Simulation summary

Calculations on vacant O site near the boundary between non-crystalline Al2O3 and non-crystalline InGa3Zn2O8 (distance from interface 1 into the amorphous InGa3Zn2O8: 4.9 Å) with TASK (remark: one site in one model; a metastable level in HSE06; the glass itself may hold the carrier; the same calculation in HSE06 missed its lab check) yield a transition level above valence band of amorphous InGa3Zn2O8 (+1/0) of 1.96 eV.
With TASK, we obtain for vacant O site near the boundary between non-crystalline HfO2 and non-crystalline InGa3Zn2O8 (layer: amorphous InGa3Zn2O8, distance from interface 2: 5.0 Å, bonded atoms: 2 Ga + 1 In) (remark: one site in one model; the glass itself may hold the carrier; a nearby site is lower; a lower state of another sort isn't counted; includes a wider rearrangement of the stack; not converged with the cell's size; a lower structure may be missing; the same calculation in HSE06 missed its lab check) a transition level above valence band of amorphous InGa3Zn2O8 (+2/0) of 2.10 eV.